r2SCAN run on Mg14ZnIn in P4/mmm finished: formation energy per atom = -0.01 eV/atom